First-principles data

At the r2SCAN+rVV10 level, wurtzite AlN with 12.5% Mg and 12.5% Hf on the cation sublattice (zero external stress, random alloy modelled by one Al$_{36}$Mg$_6$Hf$_6$N$_{48}$ SQS, no domain walls) (remark: not checked against measurements) shows a piezoelectric coefficient e$_{33}$ of 2.43 C/m2, a piezoelectric coefficient e$_{31}$ of -0.75 C/m2, a piezoelectric coefficient e$_{15}$ of -0.27 C/m2 and a piezoelectric stress constant e$_{31}$,f of a clamped thin film of -1.95 C/m2. According to hybrid DFT (HSE06), wurtzite GaN with Sc on 16.7% of the cation sites, with the dopants filling whole columns along c (stress-free, Ga40Sc8N48 cell, single domain) (remark: not checked against measurements) has a piezoelectric coefficient e$_{33}$ of 1.17 C/m2, a piezoelectric coefficient e$_{31}$ of -0.46 C/m2, a piezoelectric coefficient e$_{15}$ of -0.28 C/m2 and a piezoelectric stress constant e$_{31}$,f of a clamped thin film of -0.86 C/m2. According to DFT (LDA), vacancy-compensated Sr-doped Pca2₁ HfO$_2$, Sr on 3.12% of cation sites and vacancies on 1.56% of O sites ((001) layer strained biaxially by +1%, random alloy modelled by a single Hf$_{31}$SrO$_{63}$ SQS, no domain walls, long axis as 1 and polarization direction as 3, fluorite taken as the nonpolar reference) (remark: not checked against measurements) has a piezoelectric coefficient e$_{33}$ of -1.71 C/m2, a piezoelectric coefficient e$_{31}$ of -1.56 C/m2, a piezoelectric coefficient e$_{32}$ of -1.51 C/m2, a piezoelectric coefficient e$_{15}$ of -0.27 C/m2 and a piezoelectric coefficient e$_{24}$ of 0.56 C/m2. At the hybrid DFT (HSE06) level, wurtzite Al$_{0.67}$Sc$_{0.33}$N with 16.7% In on the cation sublattice (zero external stress, random alloy modelled by one Al$_{24}$Sc$_{16}$In$_8$N$_{48}$ SQS, no domain walls) (remark: not checked against measurements) shows a piezoelectric coefficient e$_{33}$ of 2.21 C/m2, a piezoelectric coefficient e$_{31}$ of -0.67 C/m2, a piezoelectric coefficient e$_{15}$ of -0.26 C/m2 and a piezoelectric stress constant e$_{31}$,f of a clamped thin film of -2.00 C/m2. According to DFT (LDA), vacancy-compensated Ba-doped Pca2₁ ZrO$_2$, Ba on 6.25% of cation sites and vacancies on 3.12% of O sites ((001) layer strained biaxially by -2%, random alloy modelled by a single Zr$_{30}$Ba$_2$O$_{62}$ SQS, no domain walls, long axis as 1 and polarization direction as 3, fluorite taken as the nonpolar reference) (remark: not checked against measurements; functionals disagree widely) has a piezoelectric coefficient e$_{33}$ of -1.48 C/m2. According to DFT-PBEsol, wurtzite AlN with 16.7% Ca and 16.7% Si on the cation sublattice ((0001) thin film under -3% biaxial strain, one quasirandom Al$_{32}$Ca$_8$Si$_8$N$_{48}$ supercell, monodomain state) (remark: not checked against measurements; functionals disagree widely) has a piezoelectric coefficient e$_{33}$ of 0.63 C/m2. At the DFT-PBEsol level, cation–anion codoped Pca2₁ ZrO$_2$ (Sc on 3.12% of cation sites, Cl on 1.56% of anion sites) (no applied stress, random alloy modelled by one Zr$_{31}$ScO$_{63}$Cl SQS, single-domain, axis convention: 1 the longest axis, 3 parallel to P on the fluorite-referenced branch) (remark: not checked against measurements) shows a piezoelectric coefficient e$_{33}$ of -1.64 C/m2, a piezoelectric coefficient e$_{31}$ of -1.67 C/m2, a piezoelectric coefficient e$_{32}$ of -1.86 C/m2, a piezoelectric coefficient e$_{15}$ of -0.30 C/m2 and a piezoelectric coefficient e$_{24}$ of 0.75 C/m2. According to DFT (LDA), wurtzite AlN with Zn on 4.17% of the cation sites and Sn on 4.17% of the cation sites (stress-free, one quasi-random Al44Zn2Sn2N48 cell, single domain) (remark: not checked against measurements) has a piezoelectric coefficient e$_{33}$ of 1.61 C/m2, a piezoelectric coefficient e$_{31}$ of -0.66 C/m2, a piezoelectric coefficient e$_{15}$ of -0.38 C/m2 and a piezoelectric stress constant e$_{31}$,f of a clamped thin film of -1.15 C/m2. According to DFT-PBEsol, wurtzite Al0.75Sc0.25N with Zn on 8.33% of the cation sites and Zr on 8.33% of the cation sites (stress-free, one quasi-random Al28Sc12Zr4Zn4N48 cell, single domain) (remark: not checked against measurements) has a piezoelectric coefficient e$_{33}$ of 2.83 C/m2, a piezoelectric coefficient e$_{31}$ of -0.75 C/m2, a piezoelectric coefficient e$_{15}$ of -0.28 C/m2 and a piezoelectric stress constant e$_{31}$,f of a clamped thin film of -2.80 C/m2. At the hybrid DFT (HSE06) level, wurtzite AlN with 4.17% Sb on the cation sublattice (zero external stress, random alloy modelled by one Al$_{46}$Sb$_2$N$_{48}$ SQS, no domain walls) (remark: not checked against measurements) shows a piezoelectric coefficient e$_{33}$ of 1.11 C/m2, a piezoelectric coefficient e$_{31}$ of -0.51 C/m2, a piezoelectric coefficient e$_{15}$ of -0.19 C/m2 and a piezoelectric stress constant e$_{31}$,f of a clamped thin film of -0.83 C/m2. At the r2SCAN+rVV10 level, polar orthorhombic (Pca21) HfO$_2$ with Al on 3.12% of the cation sites and Nb on 3.12% of the cation sites (no applied stress, random alloy modelled by one Hf$_{30}$AlNbO$_{64}$ SQS, single-domain, axis convention: 1 the longest axis, 3 parallel to P on the fluorite-referenced branch) (remark: not checked against measurements) shows a piezoelectric coefficient e$_{33}$ of -1.49 C/m2, a piezoelectric coefficient e$_{31}$ of -2.01 C/m2, a piezoelectric coefficient e$_{32}$ of -1.61 C/m2, a piezoelectric coefficient e$_{15}$ of -0.33 C/m2 and a piezoelectric coefficient e$_{24}$ of 0.65 C/m2. At the DFT-PBEsol level, polar orthorhombic (Pca21) ZrO2 with Ba on 3.12% of the cation sites and compensating vacancies on 1.56% of the O sites ((111) film at -2% biaxial strain, one quasi-random Zr31BaO63 cell, single domain, axis 1 the long one and 3 along the polarization as counted from fluorite) (remark: not checked against measurements) shows a piezoelectric coefficient e$_{33}$ of -2.26 C/m2, a piezoelectric coefficient e$_{31}$ of -1.26 C/m2, a piezoelectric coefficient e$_{32}$ of -2.26 C/m2, a piezoelectric coefficient e$_{15}$ of -0.17 C/m2 and a piezoelectric coefficient e$_{24}$ of 0.72 C/m2. At the DFT (LDA) level, vacancy-compensated La-doped Pca2₁ ZrO$_2$, La on 6.25% of cation sites and vacancies on 1.56% of O sites ((001) layer strained biaxially by 0%, random alloy modelled by a single Zr$_{30}$La$_2$O$_{63}$ SQS, no domain walls, long axis as 1 and polarization direction as 3, fluorite taken as the nonpolar reference) (remark: not checked against measurements) shows a piezoelectric coefficient e$_{33}$ of -1.83 C/m2, a piezoelectric coefficient e$_{31}$ of -1.09 C/m2, a piezoelectric coefficient e$_{32}$ of -1.70 C/m2, a piezoelectric coefficient e$_{15}$ of -0.18 C/m2 and a piezoelectric coefficient e$_{24}$ of 0.74 C/m2. According to DFT-PBEsol, Be/O co-substituted wurtzite AlN (2.08% of cation sites Be, 2.08% of anion sites O) (zero external stress, random alloy modelled by one Al$_{47}$BeN$_{47}$O SQS, no domain walls) (remark: not checked against measurements) has a piezoelectric coefficient e$_{33}$ of 1.60 C/m2, a piezoelectric coefficient e$_{31}$ of -0.60 C/m2, a piezoelectric coefficient e$_{15}$ of -0.32 C/m2 and a piezoelectric stress constant e$_{31}$,f of a clamped thin film of -1.08 C/m2. According to hybrid DFT (HSE06), polar orthorhombic (Pca21) ZrO2 with La on 3.12% of the cation sites and Ta on 3.12% of the cation sites (stress-free, one quasi-random Zr30LaTaO64 cell, single domain, axis 1 the long one and 3 along the polarization as counted from fluorite) (remark: not checked against measurements) has a piezoelectric coefficient e$_{33}$ of -1.54 C/m2, a piezoelectric coefficient e$_{31}$ of -2.33 C/m2, a piezoelectric coefficient e$_{32}$ of -1.80 C/m2, a piezoelectric coefficient e$_{15}$ of -0.35 C/m2 and a piezoelectric coefficient e$_{24}$ of 0.67 C/m2. At the hybrid DFT (HSE06) level, polar orthorhombic (Pca21) HfO$_2$ with Al on 6.25% of the cation sites and V on 6.25% of the cation sites (no applied stress, random alloy modelled by one Hf$_{28}$Al$_2$V$_2$O$_{64}$ SQS, single-domain, axis convention: 1 the longest axis, 3 parallel to P on the fluorite-referenced branch) (remark: not checked against measurements; the polar phase is strongly distorted) shows a piezoelectric coefficient e$_{33}$ of -2.45 C/m2, a piezoelectric coefficient e$_{31}$ of -4.13 C/m2, a piezoelectric coefficient e$_{32}$ of -1.72 C/m2, a piezoelectric coefficient e$_{15}$ of -0.72 C/m2 and a piezoelectric coefficient e$_{24}$ of 0.60 C/m2. At the DFT-PBEsol level, wurtzite AlN with 16.7% Mg and 8.33% Ta on the cation sublattice ((0001) thin film under -1% biaxial strain, one quasirandom Al$_{36}$Mg$_8$Ta$_4$N$_{48}$ supercell, monodomain state) (remark: not checked against measurements) shows a piezoelectric coefficient e$_{33}$ of 1.64 C/m2, a piezoelectric coefficient e$_{31}$ of -0.65 C/m2, a piezoelectric coefficient e$_{15}$ of -0.37 C/m2 and a piezoelectric stress constant e$_{31}$,f of a clamped thin film of -1.29 C/m2. At the r2SCAN+rVV10 level, polar orthorhombic (Pca21) ZrO$_2$ with Si on 6.25% of the cation sites and Ce on 6.25% of the cation sites (no applied stress, random alloy modelled by one Zr$_{28}$Si$_2$Ce$_2$O$_{64}$ SQS, single-domain, axis convention: 1 the longest axis, 3 parallel to P on the fluorite-referenced branch) (remark: not checked against measurements) shows a piezoelectric coefficient e$_{33}$ of -2.09 C/m2, a piezoelectric coefficient e$_{31}$ of -2.06 C/m2, a piezoelectric coefficient e$_{32}$ of -2.24 C/m2, a piezoelectric coefficient e$_{15}$ of -0.33 C/m2 and a piezoelectric coefficient e$_{24}$ of 1.00 C/m2. According to DFT (LDA), wurtzite AlN with 16.7% Mg and 16.7% Ti on the cation sublattice ((0001) thin film under -1% biaxial strain, one quasirandom Al$_{32}$Mg$_8$Ti$_8$N$_{48}$ supercell, monodomain state) (remark: not checked against measurements) has a piezoelectric coefficient e$_{33}$ of 1.78 C/m2, a piezoelectric coefficient e$_{31}$ of -0.70 C/m2, a piezoelectric coefficient e$_{15}$ of -0.34 C/m2 and a piezoelectric stress constant e$_{31}$,f of a clamped thin film of -1.54 C/m2. According to DFT-PBEsol, polar orthorhombic (Pca21) ZrO$_2$ with La on 6.25% of the cation sites and Nb on 6.25% of the cation sites (no applied stress, random alloy modelled by one Zr$_{28}$La$_2$Nb$_2$O$_{64}$ SQS, single-domain, axis convention: 1 the longest axis, 3 parallel to P on the fluorite-referenced branch) (remark: not checked against measurements) has a piezoelectric coefficient e$_{33}$ of -1.83 C/m2, a piezoelectric coefficient e$_{31}$ of -1.92 C/m2, a piezoelectric coefficient e$_{32}$ of -1.83 C/m2, a piezoelectric coefficient e$_{15}$ of -0.29 C/m2 and a piezoelectric coefficient e$_{24}$ of 0.85 C/m2. At the DFT-PBEsol level, wurtzite AlN with 8.33% Ca and 8.33% Ti on the cation sublattice ((0001) thin film under +2% biaxial strain, one quasirandom Al$_{40}$Ca$_4$Ti$_4$N$_{48}$ supercell, monodomain state) (remark: not checked against measurements) shows a piezoelectric coefficient e$_{33}$ of 2.34 C/m2, a piezoelectric coefficient e$_{31}$ of -0.50 C/m2, a piezoelectric coefficient e$_{15}$ of -0.20 C/m2 and a piezoelectric stress constant e$_{31}$,f of a clamped thin film of -1.70 C/m2. According to r2SCAN+rVV10, polar orthorhombic (Pca21) ZrO2 with S on 6.25% of the anion sites (mechanically free, Zr$_{32}$O$_{60}$S$_4$ cell, monodomain, long axis as 1, polarization as 3, sign of P taken from the fluorite reference) (remark: not checked against measurements) has a piezoelectric coefficient e$_{33}$ of -1.74 C/m2, a piezoelectric coefficient e$_{31}$ of -1.35 C/m2, a piezoelectric coefficient e$_{32}$ of -2.29 C/m2, a piezoelectric coefficient e$_{15}$ of -0.31 C/m2 and a piezoelectric coefficient e$_{24}$ of 0.51 C/m2. At the r2SCAN+rVV10 level, wurtzite GaN with 25% Mg and 8.33% Mo on the cation sublattice (zero external stress, random alloy modelled by one Ga$_{32}$Mg$_{12}$Mo$_4$N$_{48}$ SQS, no domain walls) (remark: not checked against measurements; the gap is narrow, which makes responses unsure) shows a piezoelectric coefficient e$_{33}$ of 1.06 C/m2, a piezoelectric coefficient e$_{31}$ of -0.36 C/m2, a piezoelectric coefficient e$_{15}$ of -0.26 C/m2 and a piezoelectric stress constant e$_{31}$,f of a clamped thin film of -0.72 C/m2. At the DFT (r2SCAN) level, wurtzite AlN with 16.7% Ca and 16.7% Sn on the cation sublattice (zero external stress, random alloy modelled by one Al$_{32}$Ca$_8$Sn$_8$N$_{48}$ SQS, no domain walls) (remark: not checked against measurements) shows a piezoelectric coefficient e$_{33}$ of 1.33 C/m2, a piezoelectric coefficient e$_{31}$ of -0.62 C/m2, a piezoelectric coefficient e$_{15}$ of -0.36 C/m2 and a piezoelectric stress constant e$_{31}$,f of a clamped thin film of -1.13 C/m2.